First-principles data

Ni$_{2}$CoRu (space group P-6m2) was studied in PBEsol+DMFT, where its largest lasting magnetic moment of any d shell in the paramagnetic regime equals 1.043 Bohr magnetons and its max. d-shell μ$_{inst}$ equals 1.710 Bohr magnetons.
Bi substituting for Sn (site 2 of 4) in VSn4S3Se7 (space group P3m1) (1 in 12) was studied in PBEsol+DMFT, where its largest lasting magnetic moment of any d shell in the paramagnetic regime equals 1.857 Bohr magnetons and its max. d-shell μ$_{inst}$ equals 2.352 Bohr magnetons.
Within PBEsol+DMFT, substitutional calcium on the cobalt site (CaCo) in B2 GaCo (site fraction 1/16) is found to have a largest lasting magnetic moment of any d shell in the paramagnetic regime of 0.268 Bohr magnetons and a max. d-shell μ$_{inst}$ of 1.388 Bohr magnetons.
Pd$_{7}$Co (space group Fm-3m) was studied in PBEsol+DMFT, where its largest lasting magnetic moment of any d shell in the paramagnetic regime equals 1.942 Bohr magnetons and its max. d-shell μ$_{inst}$ equals 2.005 Bohr magnetons.
Within PBEsol+DMFT, substitutional ruthenium on the silicon site (RuSi) in chalcopyrite CdSiAs$_{2}$ (site fraction 1/8) is found to have a largest lasting magnetic moment of any d shell in the paramagnetic regime of 0.047 Bohr magnetons and a max. d-shell μ$_{inst}$ of 1.408 Bohr magnetons.
The (110) surface of Hf3TaMn4 (space group P4/mmm) (6.6 Å film) was studied in PBEsol+DMFT, where its largest lasting magnetic moment of any d shell in the paramagnetic regime equals 1.932 Bohr magnetons, its max. d-shell μ$_{inst}$ equals 2.623 Bohr magnetons and its quasiparticle mass enhancement equals 2.522.
Within PBEsol+DMFT, substitutional nitrogen on the oxygen site (NO) (next to 2 H) in H$_{2}$FePO$_{5}$ (space group C2/c) (dopant: N, 3.33%) (remark: not the ground state) is found to have a largest lasting magnetic moment of any d shell in the paramagnetic regime of 4.732 Bohr magnetons and a max. d-shell μ$_{inst}$ of 4.757 Bohr magnetons.
Within PBEsol+DMFT, Ba3ZnNi2O6 (space group C2) is found to have a largest lasting magnetic moment of any d shell in the paramagnetic regime of 1.877 Bohr magnetons and a max. d-shell μ$_{inst}$ of 1.914 Bohr magnetons.
The (100) face of CuBa$_{2}$Ge$_{2}$O$_{7}$ (space group P-42$_{1}$m) (4.2 Å thick layer) was studied in PBEsol+DMFT, where its largest lasting magnetic moment of any d shell in the paramagnetic regime equals 0.967 Bohr magnetons and its max. d-shell μ$_{inst}$ equals 0.995 Bohr magnetons.
Substitutional aluminum on the manganese site (AlMn) (8-fold site) in Mn$_{2}$La$_{3}$Sb$_{3}$O$_{14}$ (space group R-3m) (site fraction 1/4) was studied in PBEsol+DMFT, where its largest lasting magnetic moment of any d shell in the paramagnetic regime equals 4.858 Bohr magnetons and its max. d-shell μ$_{inst}$ equals 4.873 Bohr magnetons.
Within PBEsol+DMFT, substitutional titanium on the zirconium site (TiZr) (8-fold site) in AlCuNiZr (space group P-6m2) (site fraction 1/8) is found to have a largest lasting magnetic moment of any d shell in the paramagnetic regime of 0.228 Bohr magnetons and a max. d-shell μ$_{inst}$ of 1.647 Bohr magnetons.
Within PBEsol+DMFT, CoPO4 (space group Pnma) (remark: not the ground state) is found to have a largest lasting magnetic moment of any d shell in the paramagnetic regime of 3.735 Bohr magnetons and a max. d-shell μ$_{inst}$ of 3.765 Bohr magnetons.
C15 Co$_{2}$Ta was studied in PBEsol+DMFT, where its largest lasting magnetic moment of any d shell in the paramagnetic regime equals 0.270 Bohr magnetons and its max. d-shell μ$_{inst}$ equals 1.498 Bohr magnetons.
Within PBEsol+DMFT, the (11-20) face of CrAuTe$_{2}$ (space group R-3m) (3.9 Å thick layer) is found to have a largest lasting magnetic moment of any d shell in the paramagnetic regime of 3.634 Bohr magnetons and a max. d-shell μ$_{inst}$ of 3.842 Bohr magnetons.
Substitutional cobalt on the nickel site (CoNi) (site 5 of 5) in Ni$_{6}$FeMn (space group P4/mmm) (dopant: Co, 8.33%) was studied in PBEsol+DMFT, where its largest lasting magnetic moment of any d shell in the paramagnetic regime equals 3.369 Bohr magnetons and its max. d-shell μ$_{inst}$ equals 3.563 Bohr magnetons.
Within PBEsol+DMFT, Ni$_{4}$CuRh$_{3}$ (space group Cmmm) is found to have a largest lasting magnetic moment of any d shell in the paramagnetic regime of 0.223 Bohr magnetons, a max. d-shell μ$_{inst}$ of 1.272 Bohr magnetons and a quasiparticle mass enhancement of 1.581.
Within PBEsol+DMFT, Pt$_{2}$Ni$_{2}$Rh (space group C2/m) is found to have a largest lasting magnetic moment of any d shell in the paramagnetic regime of 0.298 Bohr magnetons, a max. d-shell μ$_{inst}$ of 1.269 Bohr magnetons and a quasiparticle mass enhancement of 1.544.
Neutral antisite chromium on the tantalum sublattice (CrTa) in Pd$_{9}$CrTa$_{2}$ (space group P4/mmm) (24-site supercell) was studied in PBEsol+DMFT, where its largest lasting magnetic moment of any d shell in the paramagnetic regime equals 4.322 Bohr magnetons and its max. d-shell μ$_{inst}$ equals 4.413 Bohr magnetons.
Hf5TiN5 (space group C2/m) was studied in PBEsol+DMFT, where its largest lasting magnetic moment of any d shell in the paramagnetic regime equals 0.133 Bohr magnetons, its max. d-shell μ$_{inst}$ equals 1.440 Bohr magnetons and its quasiparticle mass enhancement equals 1.069.
Within PBEsol+DMFT, substitutional gold on the rhodium site (AuRh) in Rh$_{2}$MnSc (space group Fm-3m) (site fraction 1/16) is found to have a largest lasting magnetic moment of any d shell in the paramagnetic regime of 4.021 Bohr magnetons and a max. d-shell μ$_{inst}$ of 4.114 Bohr magnetons.
Substitutional oxygen on the fluorine site (OF) in CuKCs$_{2}$F$_{6}$ (space group Fm-3m) (site fraction 1/24) was studied in PBEsol+DMFT, where its largest lasting magnetic moment of any d shell in the paramagnetic regime equals 1.799 Bohr magnetons and its max. d-shell μ$_{inst}$ equals 1.846 Bohr magnetons.
Within PBEsol+DMFT, ZnAu$_{2}$Mn (space group Fm-3m) is found to have a largest lasting magnetic moment of any d shell in the paramagnetic regime of 3.658 Bohr magnetons and a max. d-shell μ$_{inst}$ of 3.761 Bohr magnetons.
Al$_{4}$CoRh$_{5}$ (space group P4/mmm) was studied in PBEsol+DMFT, where its largest lasting magnetic moment of any d shell in the paramagnetic regime equals 1.911 Bohr magnetons and its max. d-shell μ$_{inst}$ equals 2.041 Bohr magnetons.
A neutral iron monovacancy (VFe) in ordered FeS$_{0.5}$Se$_{0.5}$ (space group P4mm) (32-site supercell) was studied in PBEsol+DMFT, where its largest lasting magnetic moment of any d shell in the paramagnetic regime equals 0.615 Bohr magnetons and its max. d-shell μ$_{inst}$ equals 2.000 Bohr magnetons.
As substituting for Ni in 2H-BaNiO3 (space group P63/mmc) (1 in 6) was studied in PBEsol+DMFT, where its largest lasting magnetic moment of any d shell in the paramagnetic regime equals 0.524 Bohr magnetons and its max. d-shell μ$_{inst}$ equals 1.236 Bohr magnetons.
The (100) face of Ni$_{4}$Ir (space group I4/m) (8.4 Å thick layer) was studied in PBEsol+DMFT, where its largest lasting magnetic moment of any d shell in the paramagnetic regime equals 0.617 Bohr magnetons, its max. d-shell μ$_{inst}$ equals 1.061 Bohr magnetons and its quasiparticle mass enhancement equals 1.878.
RuKO$_{4}$ (space group I4$_{1}$/a) was studied in PBEsol+DMFT, where its largest lasting magnetic moment of any d shell in the paramagnetic regime equals 0.539 Bohr magnetons, its max. d-shell μ$_{inst}$ equals 1.719 Bohr magnetons and its quasiparticle mass enhancement equals 1.467.
A neutral selenium monovacancy (v$_{\mathrm{Se}}$) (site 5 of 8) in VMo$_{2}$WSe$_{8}$ (space group P3m1) (36-site supercell) was studied in PBEsol+DMFT, where its largest lasting magnetic moment of any d shell in the paramagnetic regime equals 0.595 Bohr magnetons and its max. d-shell μ$_{inst}$ equals 1.877 Bohr magnetons.
Al substituting for Co in Fe2CoGe (space group F-43m) (1 in 8) was studied in PBEsol+DMFT, where its largest lasting magnetic moment of any d shell in the paramagnetic regime equals 2.457 Bohr magnetons and its max. d-shell μ$_{inst}$ equals 2.680 Bohr magnetons.
Substitutional manganese on the aluminum site (MnAl) in B2 AlFe (site fraction 1/16) was studied in PBEsol+DMFT, where its largest lasting magnetic moment of any d shell in the paramagnetic regime equals 2.444 Bohr magnetons and its max. d-shell μ$_{inst}$ equals 2.886 Bohr magnetons.
The (100) face of NiPdSrSb$_{2}$ (space group P4/nmm) (6.8 Å thick layer) was studied in PBEsol+DMFT, where its largest lasting magnetic moment of any d shell in the paramagnetic regime equals 0.144 Bohr magnetons, its max. d-shell μ$_{inst}$ equals 0.990 Bohr magnetons and its quasiparticle mass enhancement equals 1.213.
Within PBEsol+DMFT, the (100) face of FeRuLaSi$_{2}$ (space group I-4m2) (6.2 Å thick layer) is found to have a largest lasting magnetic moment of any d shell in the paramagnetic regime of 1.836 Bohr magnetons and a max. d-shell μ$_{inst}$ of 2.272 Bohr magnetons.